First-principles data

| compound | symmetry | method | theoretical electronic band gap [eV] |
|---|---|---|---|
| orthorhombic CuHfS<sub>4</sub>Ti | Imma | r²SCAN | 0.00 |